Q: What does r2SCAN+rVV10 give for ordered W0.25Mo0.75S2 [Pmm2]?
A: The volume is 18.1 Å³/atom.

Q: What does HSE06@PBE give for LiC [Immm] (+3% biaxial strain in the (010) plane, other dimensions held)?
A: The calculated band gap is 4.68 eV.